CrPt3Cu2 [Cmmm] by DFT-r2SCAN -> maximum ρλ over the transport axes 28.7 ×10⁻¹⁶ Ω m²